Calculated properties

With DFT-r2SCAN, we obtain for Ba2Ga6SiGe (Aem2) (2 + 2 superlattice) a D_calc of 5.918 g/cm³, a mean NN distance of 2.766 Å, a lattice constant a of 13.18 Å, a b-axis lattice constant of 6.606 Å, a c-axis lattice parameter of 10.23 Å and a mean separation ⟨d⟩ between silicon and its 5 closest neighbors of 2.616 Å.

Calculations on CoPdMnNi (R3m) (1 + 1 superlattice) with DFT-HSE06 (remark: doubtful: it relaxed to a cell whose proportions differ from the given one's by over 8%) yield a calculated band gap of 0.00 eV.

Calculations on ZnHfO₃ (#161) with DFT-PBEsol yield a hole conductivity effective mass (directional harmonic mean) of 2.679 m_0.

With LAK, we obtain for PdRu (#187) (1/1 superlattice) an electronic DOS in a window of about ±0.4 eV centered on the Fermi energy of 1.346 states/eV per atom.